Calculated properties

TiWAl3Sn (Fdd2, no. 43) by PET-OMAD-S (machine-learned potential) -> K_0 91 GPa
(010)-oriented In2AlPAs2 surface (Cm, no. 8), 8.4 Å film by PBE -> average distance from each atom to its closest neighbor 2.471 Å, slab thickness d between the centres of the outermost atoms 6.969 Å, minimum distance between any two atoms 2.336 Å
BiSb5Te9 (Cm, no. 8), nanosheet, 2 layers by vdW-DF-cx -> calculated VBM–CBM gap 0.56 eV
ordered PbS0.25Se0.75 (P4/mmm, no. 123) by PBEsol -> lattice parameter a 4.279 Å, unit cell dimension c 12.14 Å, D_calc 8.202 g cm⁻³, average distance from each atom to its closest neighbor 3.004 Å, minimum distance between any two atoms 2.973 Å
SnSi2 (C2/m, no. 12), As(Sn) defect (next to 1 Si and 3 Sn), 8.33% As by PBEsol -> electronic density of states near the Fermi level (within about 0.4 eV) 0.177 states/eV per atom
CuZr2 (C2/m, no. 12) by PBEsol -> mean Zr–neighbor distance (4 nearest neighbors) 2.784 Å
(110)-oriented bcc molybdenum surface, 13.4 Å film by r2SCAN+rVV10 -> electronic density of states near the Fermi level (within about 0.2 eV) 0.734 states/eV per atom
ScAgP2S6 (P-31c, no. 163), Ca(Sc) defect, 1 in 4 by PBE+D3(BJ) (remark: doubtful) -> total spin moment per cell 0.967 μ_B
SnCSi6 (P-42m, no. 111), In(Si) defect (next to 4 Si), 4.17% In by PBEsol -> calculated HOMO-LUMO gap 0.000 eV
(001)-oriented scheelite-type zirconium(IV) silicate surface, 5.2 Å film by HSE06@PBE -> electron affinity 2.40 eV
(11-20)-oriented ordered Si0.5Ge0.25Sn0.25 surface (P3m1, no. 156), 4.1 Å film, hydrogen-capped by PBE -> valence band maximum below the vacuum level 5.48 eV
(110)-oriented zinc-blende gallium(III) antimonide surface, 13.2 Å film by PBE+D3 (remark: doubtful: it includes the strain energy of another functional's geometry) -> γ_surf 0.63 J/m^2
K2PtC2 (P-3m1, no. 164), O(i)^{0} defect, 30-atom cell by PBEsol -> calculated maximum bandgap in the neighbourhood of the Fermi energy 0.525 eV, calculated HOMO-LUMO gap 0.525 eV
ordered In0.5Ga0.5S (R3m, no. 160), nanosheet, 3 layers by LDA -> hole eff. mass (directional harmonic avg.) 3.422 m_0
(010)-oriented HfSnO4 surface (P21/m, no. 11), 3.4 Å film by PBEsol -> valence band maximum below the vacuum level 7.80 eV
lead aluminate (PbAl2O4) (Ama2, no. 40) by PBEsol (remark: doubtful) -> hole eff. mass (directional harmonic avg.) 1.694 m_0